First-principles data

Ti2MoPd [P4/mmm], Hf substituting for Mo, 1 in 8
functional: PBEsol
ΔE_sub: 0.77 eV

Sr2Cu4ZnSi3 [No. 21], Ge(Si) defect (4-fold site), 1 out of 9
functional: PBEsol
mean density of states in a window of roughly ±0.4 eV centred on EF: 0.405 states/eV per atom

Ru2PtAl3 [No. 65], Zn(Al) defect (14-fold site), 1 out of 12
functional: r²SCAN
ΔE_sub: 1.72 eV

Pb4STe3 [No. 12], (100) slab, 7.3 Å slab
functional: PBEsol
ionization potential (IP): 5.00 eV

MoN (molybdenum mononitride) [No. 156], Pb(Mo) defect, 1 out of 18
functional: r2SCAN+SOC
mean density of states in a window of roughly ±0.4 eV centred on EF: 0.518 states/eV per atom

NiGaF6 [No. 148], (10-10) slab, 4.2 Å slab
functional: LDA
largest single-site spin moment (m_max): 1.944 μ_B

Au2Ga5 [No. 15], (001) slab, 9.8 Å slab
functional: r²SCAN
mean density of states in a window of roughly ±0.2 eV centred on EF: 0.299 states/eV per atom

Sn3O4 (tritin tetroxide) [No. 55], (100) slab, 18.2 Å slab
functional: vdW-DF-C09
electron affinity (EA): 4.38 eV

ZrTiZnGa [No. 119], Li(Ga) defect, doped with 20% lithium
functional: r²SCAN
mean density of states in a window of roughly ±0.4 eV centred on EF: 0.735 states/eV per atom

W3Mo2S5Se5 [No. 8], neutral V(S) defect (site 1 of 5), 30-site supercell
functional: rev-vdW-DF2
calculated largest spacing between adjacent energy levels near the Fermi level: 0.616 eV
calculated energy gap between occupied and unoccupied states: 0.616 eV

tetragonal palladium sulfide, Br(S) defect, 1 out of 16
functional: r2SCAN+D3(BJ)-ATM
ΔE_sub: 0.83 eV

Li4Bi4SeS3 [No. 8]
functional: r²SCAN
mean bond length at the S site for 5-fold coordination: 2.513 Å
mean bond length at the Se site for 5-fold coordination: 2.614 Å

Sr2Mn3As2O2 [I4/mmm]
functional: HSE06
magnetic moment per atom: 1.40 Bohr magnetons per atom

Nb2PtSi2 [No. 127]
functional: optPBE-vdW
mean density of states in a window of roughly ±0.4 eV centred on EF: 0.563 states/eV per atom

SrCa2Al [P4/mmm], neutral Al vacancy, 32-atom cell
functional: PBEsol
mean density of states in a window of roughly ±0.4 eV centred on EF: 0.977 states/eV per atom

NbFe2 [No. 227], Cu(Fe) defect, 1 out of 16
functional: HSEsol
mean density of states in a window of roughly ±0.4 eV centred on EF: 0.715 states/eV per atom
spin polarization near the Fermi level: 31.86 %
largest single-site spin moment (m_max): 2.863 μ_B

Ta2WGe3Si3 [C2]
functional: r2SCAN+SOC
mean density of states in a window of roughly ±0.4 eV centred on EF: 0.274 states/eV per atom

Sb4SeTe5 [No. 10]
functional: HSE06+D3
optical absorption threshold at 10 per micron: 1.146 eV
reflectance (589 nm): 61.28 %
real part of the complex refractive index at 589 nm: 5.635
absorption index k at 589 nm: 3.767
real part of the complex refractive index at 193 nm: 1.006
absorption index k at 193 nm: 1.438

Mg2Ga [No. 194], (0001) slab, 21.6 Å slab
functional: vdW-DF2
calculated E_gap: 0.00 eV

Si4CGe3 [No. 156], Sn(C) defect, 1 out of 4
functional: HSE06
ΔE_sub: -2.74 eV

tungstenite (tungsten disulfide) [No. 194], Se(S) defect, 1 out of 16
functional: r2SCAN+D3(BJ)
lattice parameter along the a axis: 3.175 Å
lattice constant c: 12.47 Å
average nearest-neighbor distance at the 3-coordinate dopant site: 2.522 Å
ΔV_atom/V_atom: 0.937 %

Cu7Al [No. 225], Zn(Al) defect, 1 out of 4
functional: LDA
mean density of states in a window of roughly ±0.4 eV centred on EF: 0.285 states/eV per atom

Hf3NiGe2 [No. 62], (100) slab, 10.6 Å slab
functional: r²SCAN
work function: 4.26 eV

BaSnNb2O8 [No. 12], (100) slab, 9.0 Å slab
functional: vdW-DF3-opt2
electron affinity (EA): 4.72 eV

Ag2CdSnTe2SSe [No. 1]
functional: HSE06
mean bond length at the Te site for 4-fold coordination: 2.802 Å

UO3 [P212121], (100) surface, 5.2 Å film
functional: HISS
remark: doubtful: it includes the strain energy of another functional's geometry
E_surf: 0.44 J/m^2

NbW2Si6 [No. 139], (110) slab, 6.8 Å slab
functional: PBEsol
work function: 4.26 eV

CsCrTe2 [No. 160], neutral Te(Cr) defect, 28-site supercell
functional: PBEsol
net spin magnetic moment per cell: 19 μ_B
largest single-site spin moment (m_max): 3.159 μ_B

LaRhAgGa2 [No. 67], Li(Ag) defect, 1 out of 6
functional: r2SCAN+SOC
mean density of states in a window of roughly ±0.4 eV centred on EF: 0.506 states/eV per atom

TaMoC2 [No. 3]
functional: PBEsol
average volume per atom: 10.7 A^3/atom

Cd4Mg3ZnS2Te6 [No. 8]
functional: PBEsol
E_form: -0.62 eV atom⁻¹

RuIrPd [No. 156], neutral V(Ir) defect (site 1 of 2), 54-site supercell
functional: PBEsol
mean density of states in a window of roughly ±0.4 eV centred on EF: 1.086 states/eV per atom